DFT results

Crystal  Symmetry  System  Method  Remark  Result
PbCaTiSnO6  I-4  -  GGA-PBEsol  -  calculated band gap 2.4 eV
hexagonal Ir<sub>2</sub>Cu<sub>3</sub>Al<sub>3</sub>  P-6m2, no. 187  under 2 GPa  MACE-MPA-0 (machine-learned potential)  -  volume 15 Å³/atom
Ti4PtNi3Si4  Pm  -  optB86b-vdW  doubtful: it includes the strain energy of another functional's geometry  formation energy -0.9 eV/atom
rhombohedral LiNaClBr  R3m, no. 160  under biaxial strain of -3% in the (0001) plane  GGA-PBE  -  energy relative to the unstrained cell 6.490 meV/atom; mean in-plane stress, positive in tension -1.653 GPa
hexagonal ordered WS<sub>0.5</sub>Se<sub>1.5</sub>  P-6m2, no. 187  -  GFN1-xTB (tight binding)  -  calculated smallest direct gap 1.156 eV
monoclinic HfTiMo<sub>2</sub>S<sub>8</sub>  C2/m, no. 12  -  r²SCAN  -  density of states within about 0.4 eV of the Fermi level 0.528 states/eV per atom
NiAl3  R-3m  -1.5% biaxial strain in the (0001) plane  GGA-PBEsol  -  density of states within about 0.2 eV of the Fermi level 0.310 states/eV per atom; mean Fermi velocity 7.422 10⁵ m/s; mean in-plane stress, positive in tension -3.039 GPa
orthorhombic CoCuC<sub>2</sub>  Amm2, no. 38  -  GGA-PBE  doubtful  density of states within about 0.2 eV of the Fermi level 0.635 states/eV per atom; spin polarisation near the Fermi level -15.84 %